{"compound": "CsLu6SbS11", "space_group": "Pm", "method": "r²SCAN+rVV10", "magnetic moment [μB/atom]": 0.00}
{"compound": "Au3Zn", "space_group": "P4/mbm", "method": "r2SCAN meta-GGA", "magnetic moment [μB/atom]": 0.00}
{"compound": "Co6Fe3Ge3O16", "space_group": "P1", "method": "r2SCAN meta-GGA", "magnetic moment [μB/atom]": 0.00}
{"compound": "Li2CrTi3O8", "space_group": "P21/c", "method": "r²SCAN+U", "magnetic moment [μB/atom]": 0.14}
{"compound": "RaSc2Se4", "space_group": "Pnma", "method": "r²SCAN+rVV10", "magnetic moment [μB/atom]": 0.00}
{"compound": "K2SrOs2O7", "space_group": "I4/mmm", "method": "r2SCAN meta-GGA", "magnetic moment [μB/atom]": 0.00}
{"compound": "KCoF4", "space_group": "Cm", "method": "r2SCAN meta-GGA", "magnetic moment [μB/atom]": 0.22}
{"compound": "Rb2PbF6", "space_group": "P-3m1", "method": "r2SCAN meta-GGA", "magnetic moment [μB/atom]": 0.00}
{"compound": "pyrite-type MgTe2", "space_group": "Pa-3", "method": "HSEsol", "magnetic moment [μB/atom]": 0.00}
{"compound": "Cs2(N3)Br", "space_group": "P4/mmm", "method": "r²SCAN+rVV10", "magnetic moment [μB/atom]": 0.00}
{"compound": "Sr2SiS4", "space_group": "P21/m", "method": "r²SCAN+rVV10", "magnetic moment [μB/atom]": 0.00}
{"compound": "SnNbSe2", "space_group": "P-6m2", "method": "r2SCAN meta-GGA", "magnetic moment [μB/atom]": 0.00}
{"compound": "CsLaSe2", "space_group": "R-3m", "method": "r2SCAN meta-GGA", "magnetic moment [μB/atom]": 0.00}
{"compound": "LuIrBe", "space_group": "Imm2", "method": "r2SCAN meta-GGA", "magnetic moment [μB/atom]": 0.00}
{"compound": "YCoB2", "space_group": "Pnma", "method": "r2SCAN meta-GGA", "magnetic moment [μB/atom]": 0.00}
{"compound": "Cs6Tl2Pb3Sn4", "space_group": "P1", "method": "r2SCAN meta-GGA", "magnetic moment [μB/atom]": 0.00}